{"formula": "Mg2Al2Se3Te2", "sg": "P-3m1", "xc": "MGGAC", "electron effective mass [m0]": 0.35}
{"formula": "YOBr", "sg": "P4/nmm", "xc": "vdW-DF-cx", "remark": "doubtful: it relaxed to a cell whose proportions differ from the given one's by over 8%", "electron effective mass [m0]": 0.71}
{"formula": "In2Ga3P5", "sg": "Cm", "xc": "vdW-DF2", "remark": "doubtful: the gap is so narrow that the bands may be inverted", "electron effective mass [m0]": 0.02}
{"formula": "K2MnF4", "sg": "Fmmm", "case": "on the lattice of Rb2MnF4", "xc": "LDA", "electron effective mass [m0]": 0.54}
{"formula": "InSc3N4", "sg": "Imm2", "case": "on the lattice of GaSc3N4", "xc": "revTPSS", "electron effective mass [m0]": 0.55}
{"formula": "C6H14O5", "sg": "C2", "case": "at 3 GPa", "xc": "mBEEF", "remark": "doubtful", "electron effective mass [m0]": 2.87}
{"formula": "Rb3TaTe4", "sg": "I-43m", "case": "+2.4% biaxial strain in the (001) plane", "xc": "HSE", "electron effective mass [m0]": 0.81}
{"formula": "BN", "sg": "P-6m2", "case": "+1% uniaxial strain along [1-100]", "xc": "rev-vdW-DF2", "remark": "doubtful", "electron effective mass [m0]": 0.79}
{"formula": "C18H10Cl2O2S2", "sg": "P-1", "xc": "rVV10", "remark": "doubtful", "electron effective mass [m0]": 5.06}
{"formula": "MgCl2", "case": "two-dimensional crystal, +1% biaxial strain in its plane", "xc": "GGA-PBEsol", "electron effective mass [m0]": 0.39}
{"formula": "ZrPt2S2Se4", "sg": "Cm", "xc": "TASK", "remark": "doubtful", "electron effective mass [m0]": 0.88}
{"formula": "La2O3", "sg": "Pnma", "case": "+1% biaxial strain in the (100) plane, other dimensions held", "xc": "GGA-PBEsol", "electron effective mass [m0]": 0.82}
{"formula": "C8H9NSe", "sg": "P-1", "case": "+1.5% biaxial strain in the (001) plane", "xc": "r²SCAN+D3(BJ)", "electron effective mass [m0]": 1.34}
{"formula": "CuGaSe2", "sg": "Ibam", "xc": "HSE06+D3", "electron effective mass [m0]": 0.43}
{"formula": "SbCl5", "sg": "P21/c", "case": "at 2 GPa", "xc": "rVV10", "electron effective mass [m0]": 0.62}
{"formula": "C18H12F4", "sg": "P-1", "xc": "non-SCC DFTB+LJ (tight binding)", "remark": "doubtful", "electron effective mass [m0]": 5.58}
{"formula": "ZrS3", "sg": "P21/m", "case": "-2.25% uniaxial strain along [001]", "xc": "HSE06+D3", "remark": "doubtful: two programs disagree under rev-vdW-DF2", "electron effective mass [m0]": 0.74}
{"formula": "SeO3", "sg": "P-421c", "case": "at 4 GPa", "xc": "rev-vdW-DF2", "electron effective mass [m0]": 0.50}
{"formula": "NaBaCoH6", "sg": "F-43m", "case": "+3.38% shear strain between [110] and [001]", "xc": "r²SCAN", "remark": "doubtful", "electron effective mass [m0]": 0.99}
{"formula": "In2Te2ClBr", "sg": "Cm", "xc": "MS-PBEl", "electron effective mass [m0]": 0.37}
{"formula": "MgTa2S4", "sg": "Imm2", "xc": "r²SCAN", "remark": "doubtful: the gap is so narrow that the bands may be inverted", "electron effective mass [m0]": 0.46}
{"formula": "C4H9N7", "sg": "P21/m", "case": "at 2 GPa", "xc": "PBEsol+D3", "remark": "doubtful", "electron effective mass [m0]": 2.06}
{"formula": "C4H4O2", "sg": "P-1", "xc": "optB88-vdW", "remark": "doubtful", "electron effective mass [m0]": 3.88}
{"formula": "C14H16N2O6", "sg": "P-1", "case": "at 4 GPa", "xc": "rSCAN", "remark": "doubtful", "electron effective mass [m0]": 3.31}